We ran PET-OMat-S (machine-learned potential) on trigonal Cr₂FeSrO₈ [P3̄m1] (-1% axial strain in the [112̄0] direction) and found that its mean atomic volume is 15.2 Å³ per atom.
We ran OFR2 on hexagonal Hf₂CTe [P6₃/mmc] and found that its mean atomic volume is 17.2 Å³ per atom.
We ran HSE06 hybrid DFT on tetragonal WPbO₄ [I4₁/amd] and found that its crystal density is 7.173 g/cc, its average nearest-neighbor distance is 1.911 Å, its a-axis length is 7.778 Å, its lattice constant c is 6.964 Å and its mean Pb-site bond distance (CN = 8) is 2.670 Å. Experiment gives WPbO4 (stolzite, I41/a) a density of 8.34 g/cm³ (single crystal, microbalance).
When triclinic AuHSe [P1̄] is calculated with rev-vdW-DF2, the crystal density is 7.480 g/cc, the average nearest-neighbor distance is 1.965 Å, the a-axis length is 3.869 Å, the lattice constant b is 3.873 Å and the mean Au-site bond distance (CN = 4) is 2.611 Å.